compound; symmetry; system; method; remark; γ_surf [J m-2]
Heusler ZrNi2Sn; -; (110) slab, thickness t = 4.4 Å; PBEsol; -; 1.66
MgRh3In2; P-3m1, no. 164; (10-10) slab, thickness t = 7.7 Å; r2SCAN; -; 1.91
Hf3Co2Zn3; P-62m, no. 189; (10-10) slab, thickness t = 11.6 Å; PBEsol; -; 2.44
In5NAs3Sb; R3m, no. 160; (11-20) slab, thickness t = 4.2 Å; PET-OMAD-S (machine-learned potential); -; 0.30
TiFe2Al; Fm-3m, no. 225; (110) slab, thickness t = 4.1 Å; MACE-MPA-0 (machine-learned potential); -; 2.21
MgSnN2 (magnesium tin nitride); I-42d, no. 122; (110) slab, thickness t = 3.4 Å; HSE06; -; 1.54
SrSnS2F; P4/nmm, no. 129; (100) slab, thickness t = 7.8 Å; SCAN+rVV10; doubtful: it includes the strain energy of another functional's geometry; 0.55
Sc2SnN; R-3m, no. 166; (11-20) slab, thickness t = 6.5 Å; optB88-vdW; doubtful: it includes the strain energy of another functional's geometry; 1.53